Simulation summary

DFT-HSE06 gives AuSbSn [F-43m, #216] a mean Fermi velocity of 7.266 10⁵ m/s.

DFT (LDA) gives SnAg2Ca [P4/mmm, #123] (remark: doubtful) a mean Fermi velocity of 8.446 10⁵ m/s.

DFT-PBEsol predicts that SrAgLaIn [P4mm] (remark: doubtful) has a mean Fermi velocity of 2.901 10⁵ m/s.

DFT-PBEsol gives RuRhGa2 [Fm-3m] (remark: doubtful) a mean Fermi velocity of 7.713 10⁵ m/s.

DFT-PBEsol predicts that InTi3 [Pm-3m, #221] (remark: doubtful) has a mean Fermi velocity of 2.009 10⁵ m/s.

DFT-r2SCAN gives Pt3Au [Cmmm] (remark: doubtful) a mean Fermi velocity of 3.893 10⁵ m/s.

HSEsol predicts that InAuAg2 [R3m, #160] (at the lattice parameters of Ag2ZnIn) (remark: doubtful) has a mean Fermi velocity of 12.36 10⁵ m/s.

r2SCAN+SOC gives Bi2SnPd [Cmmm, #65] (remark: doubtful) a mean Fermi velocity of 7.753 10⁵ m/s.

DFT-r2SCAN gives BaSi [Cmcm, #63] (remark: doubtful) a mean Fermi velocity of 2.966 10⁵ m/s.

MS-B86bl gives Cu2Mo [P4/mmm, #123] (remark: doubtful) a mean Fermi velocity of 4.693 10⁵ m/s.

DFT-r2SCAN gives InSc2S [R3m, #160] (remark: doubtful) a mean Fermi velocity of 3.727 10⁵ m/s.

vdW-DF-cx predicts that La2IrRh [Fm-3m] (remark: doubtful) has a mean Fermi velocity of 3.444 10⁵ m/s.